Computed values

We ran ωB97M-V//ωB97X-D3(BJ) on the dissociation of gas-phase GeCl2(PH3)⁺ into GeCl(PH3)⁺ and Cl (remark: not checked against measurements) and found that its dissociation energy at 0 K is 1.84 eV.

We ran CCSD(T)//ωB97X-D3(BJ) on the gas-phase dissociative electron attachment e⁻ + InMe2(PH3) → InMe(PH3) + CH3⁻ (remark: not checked against measurements) and found that its thermochemical onset at 0 K is 1.08 eV.

We ran transition-state theory on optB88-vdW//r²SCAN+rVV10 on RuO4 adsorbed on a full inhibitor layer of pivalic acid (bound by tBuCOOH + OH* → C5H9O2* + H2O; 0.7 per nm²) on methylated amorphous SiO2 with 2.8 × 10¹⁴ Si-CH3/cm² and 1.4 × 10¹⁴ OH/cm² (SiOCH model) (surface cell area 1.45 nm²) (remark: not checked against measurements; one patch of a glass that a learned potential made; the slab may have a lower form; with estimated vibrations) and found that its activation energy of non-dissociative desorption at 250 °C (Arrhenius) is 0.60 eV, its log10 of the rate coefficient for molecular desorption in s⁻¹ at 150 °C is 8.3, its log10 of the rate coefficient for molecular desorption in s⁻¹ at 250 °C is 9.7 and its log10 of the rate coefficient for molecular desorption in s⁻¹ at 350 °C is 10.6.

When a complex of fluorine at the nitrogen position and magnesium at the gallium position in gallium nitride (charge +1, atom: Mg with 3 N at 1.99 to 2.01 Å and 1 F at 2.05 Å, part of the defect) is calculated with r²SCAN ΔSCF (remark: such values missed their lab check, which had only other elements; the frozen core may make Mg's shifts 10 to 20% too large), the Mg 2p XPS chemical shift vs. Mg on the Ga site (q = -1) is 1.59 eV, the initial-state Mg 2p binding-energy shift with respect to the Mg_Ga defect with charge -1 is 1.46 eV and the core-hole screening contribution to the Mg 2p binding-energy shift with respect to substitutional Mg_Ga with charge -1 is 0.13 eV.